Calculated properties

compound, system, method, remark, result
a regular Si-Si bond with added H and F near the interface of SiO2 on Si(001) (model 3), 1.6 Å into the Si from interface 1, HSE06, one site in one model; its depth differs with its charge; not checked against measurements, binding energy (positive if bound) relative to a free H atom and a free F atom (charge 0 before and after) 6.71 eV; binding energy (positive if bound) relative to a free H atom and a free F atom (Fermi level at the VBM of Si) 6.71 eV; binding energy (positive if bound) relative to a free H atom and a free F atom (Fermi level at mid-gap of Si) 6.71 eV; binding energy (positive if bound) relative to a free H atom and a free F atom (Fermi level at the CBM of Si) 6.71 eV
O vacancy with added H and F near the interface of SiO2 on Si0.75Ge0.25(001) strained to Si, at a depth of 0.3 Å in the Si0.75Ge0.25 from interface 1, HSE06, one site in one model; not checked against measurements, binding energy (positive if bound) relative to a free H atom and a free F atom (charge 0 before and after) 7.36 eV; binding energy (positive if bound) relative to a free H atom and a free F atom (Fermi level at the VBM of Si0.75Ge0.25) 7.36 eV; binding energy (positive if bound) relative to a free H atom and a free F atom (Fermi level at mid-gap of Si0.75Ge0.25) 7.36 eV; binding energy (positive if bound) relative to a free H atom and a free F atom (Fermi level at the CBM of Si0.75Ge0.25) 7.36 eV